Simulation summary

When a Mo-for-Nb substitution (Mo_Nb) (site 1 of 2) in Nb3Ni5Sb5 [C2] (1 out of 6) is calculated with BLYP (remark: doubtful: it includes the strain energy of another functional's geometry), the ΔE_sub is 1.51 eV. We ran PBEsol on SnGe4Si [Pm] and found that its DOS within ~0.4 eV of EF is 0.080 states/eV per atom. We ran r2SCAN on a Na-for-Nb substitution (Na_Nb) in diniobium carbide [P-3m1] (1 out of 18) and found that its ΔE_sub is 3.90 eV. We ran rMS-RPBEl on a La3GeS2(001) slab [Immm] (6.3 Å thick layer) (remark: doubtful: it includes the strain energy of another functional's geometry) and found that its specific surface energy is 0.76 J m-2. When Rb5KAsBi [P3m1] is calculated with r2SCAN, the average volume per atom is 46.7 Å^3/atom. We ran r2SCAN on a Ti3TaNb2Ru6(10-10) slab [P-3m1] (11.4 Å thick layer) and found that its specific surface energy is 2.50 J m-2. We ran sX-LDA on a MgZn2S3(010) slab [Imm2] (17.4 Å thick layer) and found that its VBM depth below vacuum is 7.18 eV. We ran PBEsol on a Sr-for-Ca substitution (Sr_Ca) in Ca2RhIn3 [R-3m] (1 out of 8) and found that its ΔE_sub is 0.21 eV. When Ti2CoAl3 [P63/mmc] is calculated with LDA (remark: doubtful: it includes the strain energy of another functional's geometry), the ΔHf is -0.44 eV per atom. We ran OFR2 on an Au-for-Pd substitution (Au_Pd) in Fe12PtPd3 [Im-3m] (1 out of 6) (remark: doubtful: it includes the strain energy of another functional's geometry) and found that its ΔE_sub is 0.21 eV. When a neutral vacant Ru site (Va_Ru) in HfRu3C [Pm-3m] (40-atom cell, chemical potentials of the pure elements) is calculated with HSE06 (remark: doubtful: it includes the strain energy of another functional's geometry), the ΔEf is 2.35 eV. When an I-for-Te substitution (I_Te) in Pt3Bi4Te2 [P31m] (1 out of 6) is calculated with vdW-DF3-opt1, the DOS within ~0.4 eV of EF is 0.456 states/eV per atom.